formula & space group & case & functional & aluminum-27 nuclear quadrupole coupling eQV_zz/h [MHz] & spin-up minus spin-down electron count in the atom's Voronoi cell [electrons] \\
\hline
corundum (Al₂O₃) & - & Mn dopant on an Al site (Mn(Al)), charge -1, spin 5/2, about C3 symmetry, nucleus: Al with 6 O at 1.81 to 1.98 Å, 3.63 Å from the atom with the most spin, mean of 3 alike & r²SCAN on HSE06 geometries & -3.99 & 0.002 \\
wurtzite AlN & P63mc & C on N's site next to Y on Al's site, charge 0, spin 1/2, about C3v symmetry, nucleus: Al with 4 N at 1.90 to 1.92 Å, 2.73 Å from the atom with the most spin & r²SCAN on HSE06 geometries & 2.93 & 0.004 \\